DFT results

Ta3Cu5 in P4/mmm by HSE06 -> DOS near EF (about ±0.2 eV) 0.605 states/eV per atom
CaWMnP2 in I-4m2 by r²SCAN (remark: doubtful: it relaxed to a cell whose proportions differ from the given one's by over 8%) -> DOS near EF (about ±0.2 eV) 0.527 states/eV per atom, spin polarisation of the electronic states near the Fermi level 2.49 %, maximum atom-resolved spin moment 3.192 μB
RuPd5 in C2/m, +1.6% uniaxial strain along [100], other dimensions held by SOGGA -> DOS near EF (about ±0.2 eV) 1.614 states/eV per atom, elastic strain energy 4.008 meV atom⁻¹, stress along the uniaxial loading direction (positive for tension) 5.604 GPa
Ru7Rh2Ni in P3m1, (0001) biaxial strain, ε = -3% by optB86b-vdW -> DOS near EF (about ±0.2 eV) 0.980 states/eV per atom